reaction Nb(CH3O)5(g) + 2 SiH2I2(g) → NbSi2(s) + 5 HCHO(g) + 5/2 H2(g) + 4 HI(g)
functional: rev-vdW-DF2
remark: this method missed its lab check, putting depositions too far uphill
reaction energy (electronic): 9.80 eV
free energy of reaction, ΔG$_{r}$, at 200 °C and a partial pressure of 1 bar for each gas: 3.39 eV
free energy of reaction, ΔG$_{r}$, at 300 °C and a partial pressure of 1 bar for each gas: 2.30 eV
free energy of reaction, ΔG$_{r}$, at 400 °C and a partial pressure of 1 bar for each gas: 1.20 eV

α-Al$_{2}$O$_{3}$ [R$\bar{3}$c], arsenic incorporated on the oxygen sublattice (As$_{\mathrm{O}}$), net spin 1 μB at charge +4 and 0 μB at charge +3
functional: HSE06
remark: it has rearranged away from the named sites; an unsure charge correction
(4+/3+) thermodynamic transition level above the valence band edge: 3.00 eV
(4+/3+) thermodynamic transition level below the conduction band edge: 5.11 eV

gaseous Cu(nacnac)(OH2), name: aqua(N,N'-dimethyl-2,4-pentanediiminato)copper
functional: binary-encounter-Bethe (BEB) theory on G0W0 levels//ωB97X-D3(BJ)
remark: not checked against measurements
σ$_{ion}$ (total, electron impact, 8 eV): 0.660 Å²
σ$_{ion}$ (total, electron impact, 10 eV): 1.79 Å²
σ$_{ion}$ (total, electron impact, 12 eV): 3.24 Å²
σ$_{ion}$ (total, electron impact, 15 eV): 6.30 Å²
σ$_{ion}$ (total, electron impact, 20 eV): 12.8 Å²
σ$_{ion}$ (total, electron impact, 30 eV): 22.2 Å²

MgF$_{2}$(110) facet, ligand transfer F* + SOCl2 → Cl* + SOFCl, which hands Cl to a top Mg atom (originally bonded to 5 F), 1.58 nm² cell
functional: HSE06-D3(BJ)//r2SCAN+rVV10
remark: r2SCAN+rVV10 missed its lab check on barriers; a lower path may exist
intrinsic activation energy (relative to the adsorbed reactant): 1.25 eV
energy of the transition state relative to the isolated reactants: 0.15 eV
E$_{a}$,rev (from the adsorbed products): 0.14 eV

PtF$_{6}$ + HCl → PtClF$_{5}$ + HF (gas-phase protonolysis)
functional: ωB97M-V//ωB97X-D3(BJ)
remark: this method missed its lab check on transition metals' reaction enthalpies; strong spin-orbit coupling is left out
enthalpy of reaction at 298 K: -77.5 kJ mol⁻¹
Gibbs free energy change for the reaction at 100 °C and 1 bar: -83.1 kJ mol⁻¹
Gibbs free energy change for the reaction at 200 °C and 1 bar: -84.7 kJ mol⁻¹
Gibbs free energy change for the reaction at 300 °C and 1 bar: -86.3 kJ mol⁻¹
Gibbs free energy change for the reaction at 400 °C and 1 bar: -87.9 kJ mol⁻¹

diamond(111), with one H on each top C atom, N atom (in C6H18HfN3; bonded to 2 C and Hf; one of 3 alike) of the adsorbed product of the step C-H* + Hf(NMe2)4 → C-Hf(NMe2)3* + HNMe2, coverage 1.14 per nm²
functional: HSE06 ΔSCF on r2SCAN+rVV10 geometries
remark: not checked against measurements; the product may have lower forms
N 1s core-level shift with respect to N bound to 2 C and Hf in gas-phase Hf(NMe2)4: -0.46 eV

bond-breaking step IrCl3* → IrCl2* + chlorine adatom on iridium (111) with a preadsorbed C2H5 density of 4.8 nm⁻², 1.03 nm² cell
functional: RPBE//rev-vdW-DF2
remark: the layer rearranges into a higher form than its reference, and a lower one may exist
activation energy from the adsorbed reactant: 0.47 eV
saddle-point energy with respect to the gaseous reactant: -0.79 eV
change in transition-state energy from the clean surface, with both energies relative to the gas: 1.83 eV

MoCl$_{4}$F + HF → MoCl$_{3}$F$_{2}$ + HCl (gas-phase protonolysis)
functional: ωB97M-V//ωB97X-D3(BJ)
Eckart κ(T) for the highest transition state at T = 100 °C: 1.3
Eckart κ(T) for the highest transition state at T = 200 °C: 1.2
Eckart κ(T) for the highest transition state at T = 300 °C: 1.1
Eckart κ(T) for the highest transition state at T = 400 °C: 1.1